Calculated properties

The band of the symmetric C-H stretch of CH3 bonded to Si (the higher in wavenumber of 2 such; 2 modes per cell) at the reacting site after the step O-H* + HfCl4 → O-HfCl3* + HCl on α-cristobalite SiO$_2$(101) surface with 2.4 trimethylsiloxy and 2.4 OH groups per nm² (1.6 nm² cell) was studied in rev-vdW-DF2 (remark: one of several forms of this termination; the product may have lower forms), where its bond length averaged over the stretching bonds equals 1.102 angstrom.
Within rev-vdW-DF2, the band of the symmetric N-H stretch of hydrogen-bonded NH2 bonded to Si (mixed with the antisymmetric N-H stretch of weakly hydrogen-bonded NH2 bonded to Si; one mode per cell) at the reacting site before the step N-H* + HfCl4 → N-HfCl3* + HCl on amorphous Si3N4 with 4.3 NH2 and 4.3 NH per nm² (1.2 nm² cell) (remark: one small patch, and a learned potential made the glass) is found to have a bond length averaged over the stretching bonds of 1.018 angstrom.
Within r2SCAN+rVV10, the band of the symmetric Ru-F stretch of F bonded to three Ru (one mode per cell) at the reacting site after the step WF6 → WF5* + F* on bare Ru(0001) (1.0 nm² cell) (remark: the product may have lower forms) is found to have a bond length averaged over the stretching bonds of 2.245 angstrom and a longitudinal interatomic force constant (Cartesian IFC) of the bond of 2.3 eV/Å².